Calculated properties

crystal	symmetry	functional	volume [A^3/atom]
Sc6Ag5Sn	Immm, No. 71	PBEsol	20